Calculated properties

crystal; space group; system; method; remark; result
Hf3S2SeTe3; R3, No. 146; -3% biaxial strain parallel to (0001); r²SCAN+rVV10; -; calculated band gap Eg 0.00 eV
AlB7N8; P3m1, No. 156; -0.5% biaxial strain parallel to (0001); HSE06; -; calculated lowest direct bandgap 6.096 eV
TaVCN; P63mc, No. 186; -; MACE-MPA-0 (machine-learned potential); -; frequency of the lowest Γ-point optical mode (negative values denote imaginary frequencies) 46.36 cm-1
W2Pt; I4/mcm, No. 140; -; HSE06; -; frequency of the lowest Γ-point optical mode (negative values denote imaginary frequencies) 66.89 cm-1
ZrPd2Mg; P63/mmc, No. 194; -; r²SCAN+rVV10; -; calculated band gap Eg 0.00 eV
Ir2ZnGe; Fm-3m, No. 225; -; PBEsol; -; volume 13.7 Å^3/atom
SrCaAuSb; F-43m, No. 216; uniaxial strain ε = +0.75% along [100]; DD-r²SCANH; -; calculated lowest direct bandgap 0.914 eV
Pb2Sn2Se2STe; Cm; -; r²SCAN+rVV10; -; formation energy -0.51 eV/atom
PtAu2; C2/m, No. 12; uniaxial strain ε = +1.2% along [100]; PBEsol; without LO-TO splitting; highest phonon wavenumber at q = 0 (without LO–TO splitting) 165 cm-1
Mg3BeP2N6; P1, No. 1; -; r2SCAN; -; calculated band gap Eg 4.79 eV
CdTlN3O6; R3; -; r2SCAN; -; formation energy -0.49 eV/atom
Sn2S3Se; Ima2, No. 46; -2% biaxial strain parallel to (001); HSE06; -; calculated band gap Eg 1.43 eV